First-principles data

According to vdW-DF3-opt1, TiV3 [P4/mmm] (remark: without LO-TO splitting) has an ω_max(Γ) of 260 1/cm.
At the SevenNet-0 (machine-learned potential) level, the Mn-In compound MnIn [P6/mmm] (-1% uniaxial strain parallel to [11-20]) (remark: without LO-TO splitting) shows an ω_max(Γ) of 242 1/cm.
According to LDA, lead gallium aluminum telluride (PbGaAlTe₄) [P4/nbm] (remark: without LO-TO splitting) has an ω_max(Γ) of 329 1/cm.
At the N12 level, yttrium scandium aluminum nitride (YScAlN₃) [P3m1] (remark: without LO-TO splitting) shows an ω_max(Γ) of 656 1/cm.
According to PET-OMat-S (machine-learned potential), cadmium platinum phosphide (CdPt₅P) [P4/mmm] (remark: without LO-TO splitting) has an ω_max(Γ) of 306 1/cm.
According to PBEsol, indium gallium aluminum nitride (InGaAlN₃) [Cmc2₁] (remark: without LO-TO splitting) has an ω_max(Γ) of 718 1/cm.
According to Stillinger-Weber (force field), Hg5Se4Te [R3m] (remark: without LO-TO splitting) has an ω_max(Γ) of 213 1/cm.
According to r²SCAN+D3(BJ), Hf₃S₂Se₃Te [P3m1] (remark: without LO-TO splitting) has an ω_max(Γ) of 303 1/cm.